| Crystal | Theory | Forward barrier Ea,fwd, referenced to the adsorbed reactant [eV] |
|---|---|---|
| CH₃CHCH* dissociation to CH₃CCH* + H* at the (10-11) surface of ruthenium | RPBE//rev-vdW-DF2 | 0.32 |